First-principles data

## KHf20HTe8 in P1
r2SCAN+rVV10 results
formation energy from the elements: -0.51 eV per atom

## Hf₂GaSnB₂ in Imm2
r²SCAN results
shear elastic modulus: 99 GPa
tensile modulus: 241 GPa

## Ruddlesden-Popper barium orthostannate in I4/mmm, (001) surface
RPBE results
H adsorption energy (RPBE): 0.37 eV

## Nb₃Co₂Au₃ in P4/mmm
r²SCAN results
density ρ: 12.82 g/cc
decomposition energy (negative if stable): 27 meV atom⁻¹
E_coh per atom: 4.99 eV per atom
electronic DOS g(EF): 0.56 per eV per atom

## Mg26TiO27 in Fm-3m, (100) surface
r²SCAN results
surface energy per unit area: 1.09 J m-2

## high-pressure VPP, (110) surface, on: cation
r²SCAN results
H₂O adsorption energy at a metal or metalloid cation site: -1.08 eV
NH₃ adsorption energy at a metal or metalloid cation site: -1.44 eV
E_ads(H₂O) − E_ads(NH₃) on a metal or metalloid ion: 0.36 eV

## CdI2-type cobalt dioxide
r2SCAN+U+rVV10 results
remark: the magnetic order is undecided
net magnetic moment μ: 0.00 μB per atom

## Sr₉Mg₄Sb₉ in Pbam
r²SCAN results
bulk elastic modulus: 35 GPa

## Sr2Pt2Al in C2/c
r²SCAN results
net magnetic moment μ: 0.00 μB per atom

## NaCuS in P213
GGA-PBEsol results
volume per atom: 18.4 Å³ per atom

## FeCoB8 in P-4m2, (110) surface
r²SCAN results
surface energy per unit area: 0.69 J m-2

## CaSnTe₂ in Fd3̄m
HSE06 with spin-orbit coupling results
theoretical bandgap: 1.90 eV

## Ba₂PdSe in R3̄m
r2SCANh results
theoretical bandgap: 1.44 eV

## niobium diantimonide in C2/m
r²SCAN results
density ρ: 8.13 g/cc
decomposition energy (negative if stable): -99 meV atom⁻¹
E_coh per atom: 4.16 eV per atom
electronic DOS g(EF): 0.12 per eV per atom
experimental value: density 8.22 g/cm³ (monoclinic)

## B₂CS in I4̄2d
evGW0 from r2SCAN results
lowest direct quasiparticle bandgap at the evGW₀ level: 2.58 eV

## Sr₄CaSi₃ in I4/mcm
r²SCAN results
formation energy from the elements: -0.51 eV per atom

## TiSiSe in P4/nmm, (001) surface
r²SCAN results
remark: on (001), next to Se and Ti
kinetic barrier to dissociative adsorption of H₂ gas with the r2SCAN meta-GGA: 1.92 eV
r2SCAN transition-state energy for H₂ dissociation: 1.92 eV
r2SCAN dissociative adsorption energy of H₂ (adjacent fragments): 1.57 eV

## MgIn2GeN4 in I-42m
r²SCAN results
remark: no self-trapped carrier was found
stabilisation energy of the self-trapped hole relative to the delocalised hole: 0.00 eV

## CsRbSn2O3 in R-3m, (01-15) surface
r²SCAN results
surface energy per unit area: 0.39 J m-2

## Li₄Be₄Sb₃As in I4̄2m, interstitial H
r2SCAN, against HSE06's band edges results
defect donor level below the conduction band edge: 1.67 eV
acceptor ionization energy: 0.04 eV
trap depth of the deepest defect level, relative to the nearest band edge: 0.04 eV
defect formation energy of interstitial hydrogen in the +1 charge state for EF at the top of the valence band: 1.59 eV

## CsAl2Hf4N3 in P-3, (0001) surface
r2SCAN+rVV10 results
vacuum work function: 1.88 eV

## Co₃Rh₂Pd₄ in R3̄m, (0001) surface
r²SCAN results
energy of oxygen adsorption with the regularized-restored SCAN (r²SCAN) functional: 1.46 eV

## Sc₅O₄N₂ in P3̄m1
r²SCAN results
volume per atom: 11.2 Å³ per atom

## SrCaAlTaO₆ in F4̄3m, (211) surface
r²SCAN results
surface energy per unit area: 1.70 J m-2